With MACE-MPA-0 (machine-learned potential), we obtain for tetragonal ordered Ga0.5Al0.5P0.25Sb0.75 [P-4m2] an average volume per atom of 27 A^3/atom.
Calculations on hexagonal ordered CoNiGe0.5Si0.5 [P-6m2] with MACE-MPA-0 (machine-learned potential) (remark: without LO-TO splitting) yield an ω_max(Γ) of 349 cm^-1.
With GFN1-xTB (tight binding), we obtain for trigonal Si6CGe5 [P3m1] (-1.5% (0001) biaxial strain) an average volume per atom of 21 A^3/atom.
With optB88-vdW, we obtain for B1 silicon carbide a density of electronic states g(E) within roughly 0.2 eV on either side of the Fermi level of 0.152 states/eV per atom and a mean Fermi velocity ⟨vF⟩ of 5.003 10⁵ m/s.
With AM05, we obtain for rock-salt titanium nitride (-1.5% (001) biaxial strain) a density of electronic states g(E) within roughly 0.2 eV on either side of the Fermi level of 0.388 states/eV per atom, a mean Fermi velocity ⟨vF⟩ of 7.549 10⁵ m/s, a ΔE vs. the undeformed cell of 9.192 meV atom⁻¹ and an average in-plane normal stress (+ tensile, − compressive) of -11.34 GPa.
Calculations on rhombohedral PdAu [R-3m] with DFT (PBEsol) yield a mean Fermi velocity ⟨vF⟩ of 5.053 10⁵ m/s.
Calculations on a 2D slab of ordered CdS0.5Se0.5 with DFT-LDA (remark: doubtful: the gap is so narrow that the bands may be crossed or inverted) yield a calculated electronic band gap of 0.1 eV.
With DFT (PBE), we obtain for cubic La2CdTiO6 [Fm-3m] a CBM effective mass of 0.84 m₀.
With DFT (PBEsol), we obtain for cubic CrFe2Al [Fm-3m] (remark: without LO-TO splitting) an ω_max(Γ) of 394 cm^-1.
Calculations on tetragonal Nb4CN2 [I4/mmm] (+1.5% (001) biaxial strain) with DFT (PBE) yield an average volume per atom of 12 A^3/atom.
Calculations on tetragonal SrCr2As2 [I4/mmm] (ε_[001] = +3.6%, uniaxial) with DFT (PBEsol) yield a total magnetic moment per atom of 0.0 μB/atom.
Calculations on tetragonal Sr2TiSnO6 [I4/m] (at 8 GPa) with DFT (PBE) yield an average volume per atom of 12 A^3/atom.